DFT results

- Cs2NaRhF6 (No. 225): r2SCAN50 calculated band gap 8.88 eV
- WNbC2 (Amm2), on the lattice of WMoC2: DFT-LDA calculated band gap 0.00 eV
- SbNS2F6 (No. 12), under 3 GPa pressure: DD-PBE0 calculated band gap 4.63 eV
- MgGa2SnAs4 (I-42m): TM calculated band gap 0.70 eV
- NiCuIn (No. 38): hybrid DFT (HSE06) calculated band gap 0.00 eV
- ZrTiV2Si2 (P4mm): hybrid DFT (HSE06) calculated band gap 0.00 eV
- CsRbGeCl4 (No. 107): hybrid DFT (HSE06) calculated band gap 2.32 eV
- CsRbK2Cd4As4 (No. 12), uniaxial [001] strain of +1.2%: LC-ωPBE calculated band gap 5.31 eV
- Sr2Se3 (No. 109): DFT-LDA (remark: doubtful: the gap is so narrow that the bands may be crossed or inverted) calculated band gap 0.10 eV
- La2NbAsO8 (No. 119), (100)-plane biaxial strain: -1%: evGW@r2SCAN calculated band gap 7.75 eV
- MnNi3S4 (No. 215): WC calculated band gap 0.00 eV
- Ge3C (No. 160): DFT-LDA calculated band gap 0.00 eV
- BaSr3Mg2Sb4 (No. 8): GLLB-SC calculated band gap 1.99 eV
- ScAu2Zn (No. 123): hybrid DFT (HSE06) calculated band gap 0.00 eV
- BaSr3Ag4Sb4 (C2/m): DFT (PBEsol) calculated band gap 0.00 eV
- BaCaLa2Cu (No. 123): hybrid DFT (HSE06) calculated band gap 0.00 eV
- Mg2Sc6BO (No. 225): hybrid DFT (HSE06) calculated band gap 0.00 eV
- Mg2STe (No. 160), (0001)-plane biaxial strain: +4.5%: HSE12 calculated band gap 2.74 eV
- scheelite-type yttrium orthovanadate (No. 88): hybrid DFT (HSE06) calculated band gap 4.49 eV [lab value: YVO4 (I41/amd): band gap = 3.5 eV (host of activated phosphor)]
- Hf2SnGeO8 (I-4m2): GW (G0W0@HSE06) calculated band gap 5.69 eV
- Ba3Pt2AuAs3 (No. 155): DFT-LDA calculated band gap 0.00 eV
- K2TiCl2I4 (No. 12): GW (G0W0@PBEsol) calculated band gap 2.55 eV
- LaAuZnGa2 (No. 119): DFT (r2SCAN) calculated band gap 0.00 eV
- Pb3Hg3Se5Te (No. 156): HSE12s calculated band gap 0.00 eV